formula; space group; method; shear modulus [GPa]; Young's modulus [GPa]
MnBr4; C2/c; r2SCAN+U+rVV10; 6; 17
Zr3TlO; Cmcm; r2SCAN; 47; 127
Ta4N5; I4/m; PBEsol; 186; 467
Ti2Ag5; I4/mmm; r2SCAN; 39; 104
CaHf3N4; R-3m; r2SCAN; 161; 390
Ta3Te2; I4/mmm; r2SCAN+D4; 30; 78
Pt3Pb2Te2; Pmmn; r2SCAN+rVV10; 20; 51
RhPt3Bi8; P2/m; r2SCAN+rVV10; 36; 95